When the (11-20) surface of Co2NiAl4 (space group R3m) (5.4 Å film) is calculated with HSE06 hybrid DFT, the calculated bandgap energy is 0.00 eV.

When monoclinic CoNbTiSi₂ (space group C2/m) is calculated with HSE06 hybrid DFT, the calculated bandgap energy is 0.00 eV.

We ran HSE06 hybrid DFT on a (101̄0)-oriented surface of trigonal AlInPd₄La₂ (space group P3̄m1) (11.7 Å thick film) and found that its calculated bandgap energy is 0.00 eV.

We ran HSE06 hybrid DFT on rhombohedral Ga₄CuPt₂Ba (space group R3̄m) and found that its calculated bandgap energy is 0.00 eV.

When tetragonal PtPdGe (space group I4̄m2) is calculated with GGA-PBEsol, the calculated bandgap energy is 0.00 eV.

We ran HSE06 hybrid DFT on tetragonal Sn₂InY₂ (space group P4/mbm) and found that its calculated bandgap energy is 0.00 eV.

When a (010)-oriented surface of orthorhombic ZnCd₃S₂Se₂ (space group Amm2) (5.3 Å thick film) is calculated with GGA-PBEsol, the calculated bandgap energy is 1.08 eV.

When MoWCoNi4Cu (space group I4mm) is calculated with PBEsol+DMFT, the calculated bandgap energy is 0.00 eV.

When a (010)-oriented surface of orthorhombic SnCa₂Te₃ (space group Immm) (9.5 Å thick film) is calculated with r2SCAN meta-GGA, the calculated bandgap energy is 1.30 eV.

We ran GGA-PBEsol on the (101) surface of Ti5GeSb2 (space group I4/mcm) (6.9 Å film) and found that its calculated bandgap energy is 0.00 eV.

When a (112̄0)-oriented surface of rhombohedral Ga₂IrBa (space group R3̄m) (6.4 Å thick film) is calculated with HSE12, the calculated bandgap energy is 0.00 eV.

When a (100)-cut slab of Ni₂PdCoFe₂ (≈11-Å-thick layer with the outermost Ni substituted by Ir, indices in the ordered crystal's lattice basis) is calculated with HSE12s, the calculated bandgap energy is 0.00 eV.

We ran HSE06 hybrid DFT on the (10-10) surface of Y3PtZn3Si2 (space group P-62m) (11.7 Å film) and found that its calculated bandgap energy is 0.00 eV.

We ran GGA-PBEsol on a (100)-cut slab of SnInPd₂Sr (thickness: approx. 9 Å, indexing: ordered cell) and found that its calculated bandgap energy is 0.00 eV.

We ran r²SCAN+D3(BJ)-ATM on a (001)-oriented surface of monoclinic Nb₂O₃ (space group C2/c) (9.2 Å thick film) and found that its calculated bandgap energy is 0.00 eV.

When tetragonal Ni₈Te (space group I4/mmm) is calculated with DFT-LDA, the calculated bandgap energy is 0.00 eV.

We ran HSE06 hybrid DFT on a (0001)-oriented surface of hexagonal Cu₃Rh₃Ir (space group P6₃/m) (8.6 Å thick film) and found that its calculated bandgap energy is 0.00 eV.

We ran HSE06 hybrid DFT on a (010)-oriented surface of orthorhombic PtNa₂Te₂ (space group Cmc2₁) (11.4 Å thick film) and found that its calculated bandgap energy is 1.19 eV.

When orthorhombic Pb₂AcNaSe₃S (space group Imm2) is calculated with HSE06 hybrid DFT, the calculated bandgap energy is 1.43 eV.

When a (110)-oriented surface of tetragonal Al₅Ni₃PtIr (space group P4mm) (6.2 Å thick film) is calculated with GGA-PBEsol, the calculated bandgap energy is 0.00 eV.

We ran HSE06 hybrid DFT on a (112̄0)-oriented surface of rhombohedral AlBAs₂ (space group R3m) (9.2 Å thick film) and found that its calculated bandgap energy is 1.13 eV.

We ran HISS+SOC on a (110)-cut slab of AlZnAuSc (around 9 Å in thickness) and found that its calculated bandgap energy is 0.00 eV.

When orthorhombic Sn₆CuLa₂ (space group Amm2) is calculated with GGA-PBEsol, the calculated bandgap energy is 0.00 eV.

We ran GGA-PBEsol on a (0001)-oriented surface of hexagonal InPd₃ (space group P6₃/mmc) (15.9 Å thick film) and found that its calculated bandgap energy is 0.00 eV.